First-principles data

antiparallel bilayer of SnS2 on ZrS2 midway between AbC AcB and AbC BaC stacking, registry given bottom first, anions in caps, strained to a shared lattice constant a | optB86b-vdW (remark: not checked against measurements; sensitive to the choice of valence shells) | relative energy ΔE (reference: AbC AcB stacking) 20.88 meV per unit cell | interlayer distance between facing atomic planes 3.078 Å
midpoint configuration between AbC AcB and AbC BaC in antiparallel-stacked bilayer PtSe2, biaxial strain of +2%, stacking sequence read from the bottom up, capital letters denote anions | optB86b-vdW (remark: not checked against measurements; sensitive to the choice of valence shells) | relative energy ΔE (reference: AbC AcB stacking) 33.12 meV per unit cell | interlayer distance between facing atomic planes 2.888 Å
an antiparallel bilayer of HfSe2 midway between AbC AcB and AbC BaC stacking, at +4% biaxial strain, sites lettered from the bottom, anions in capitals | DFT (LDA) (remark: not checked against measurements) | relative energy ΔE (reference: AbC AcB stacking) 12.89 meV per unit cell | interlayer distance between facing atomic planes 3.084 Å
stack of two oppositely oriented SnS2 monolayers in the AbC CbA arrangement, biaxial strain of +2%, stacking sequence read from the bottom up, capital letters denote anions | HSE06-D3(BJ) on r2SCAN+rVV10 geometries (remark: not checked against measurements; sensitive to the layer spacing, which this method didn't relax) | relative energy ΔE (reference: AbC AcB stacking) 120.43 meV per unit cell
AbC BaC-stacked antiparallel heterobilayer of PtSe2 on ZrS2, registry given bottom first, anions in caps, strained to a shared lattice constant a | DFT (LDA) (remark: not checked against measurements) | relative energy ΔE (reference: AbC AcB stacking) 22.78 meV per unit cell | interlayer distance between facing atomic planes 2.888 Å | Δφ (electrostatic potential in vacuum, above minus below) -101.7 mV | wavenumber of the rigid-layer shear mode 13.0 cm-1 | rigid-layer breathing mode frequency 31.4 cm-1
an antiparallel bilayer of SnSe2 in AbC CbA stacking, sites lettered from the bottom, anions in capitals | HSE06-D3(BJ) on r2SCAN+rVV10 geometries (remark: not checked against measurements; sensitive to the layer spacing, which this method didn't relax) | relative energy ΔE (reference: AbC AcB stacking) 143.87 meV per unit cell
an antiparallel bilayer of PtS2 on HfS2 with its upper layer shifted 7/12 of the cell's long diagonal from AbC CbA stacking, sites lettered from the bottom, anions in capitals, strained to a common lattice, AbC AcB is at 1/3 | r2SCAN+rVV10 (remark: not checked against measurements) | relative energy ΔE (reference: AbC AcB stacking) 17.29 meV per unit cell | interlayer distance between facing atomic planes 3.105 Å | Δφ (electrostatic potential in vacuum, above minus below) -114.7 mV
antiparallel bilayer of PtS2 with its upper layer shifted 5/12 of the cell's long diagonal from AbC CbA stacking, at +4% biaxial strain, sites lettered from the bottom, anions in capitals, AbC AcB is at 1/3 | r2SCAN+rVV10 (remark: not checked against measurements) | relative energy ΔE (reference: AbC AcB stacking) 15.70 meV per unit cell | interlayer distance between facing atomic planes 2.879 Å | Δφ (electrostatic potential in vacuum, above minus below) 66.1 mV